{"formula": "Ca2SnO4 (calcium orthostannate)", "sg": "Pbam, #55", "case": "(100) facet, d_slab = 8.6 Å", "xc": "PBEsol", "γ_surf [J/m^2]": 1.62}
{"formula": "Ni5Cr (10-10)", "sg": "P-62m, #189", "case": "d_slab = 11.0 Å", "xc": "MEAM (force field)", "γ_surf [J/m^2]": 1.96}
{"formula": "ordered Cd0.5Zn0.5S (100)", "sg": "Pna2_1, #33", "case": "d_slab = 10.2 Å", "xc": "PET-OMAD-S+D3(BJ) (machine-learned potential)", "γ_surf [J/m^2]": 0.67}
{"formula": "AgAu4Ni (110)", "sg": "P4/mmm, #123", "case": "d_slab = 8.1 Å", "xc": "r²SCAN", "γ_surf [J/m^2]": 1.21}
{"formula": "SnRhRuY (110)", "sg": "F-43m, #216", "case": "d_slab = 4.6 Å", "xc": "r²SCAN", "γ_surf [J/m^2]": 1.27}
{"formula": "WTa2 (0001)", "sg": "P-3m1, #164", "case": "d_slab = 8.5 Å", "xc": "r²SCAN", "γ_surf [J/m^2]": 3.02}
{"formula": "Zn2CuBa (11-20)", "sg": "R-3m, #166", "case": "d_slab = 8.5 Å", "xc": "SOGGA", "remark": "doubtful: it includes the strain energy of another functional's geometry", "γ_surf [J/m^2]": 0.90}
{"formula": "orthorhombic antiperovskite Ba3GeO (001)", "case": "d_slab = 3.7 Å", "xc": "r²SCAN", "γ_surf [J/m^2]": 0.54}